Calculated properties

Compound  Symmetry  Theory  Remark  E$_f$ [eV per atom]
RuCo  Cm  PBE  doubtful: it includes the strain energy of another functional's geometry  0.20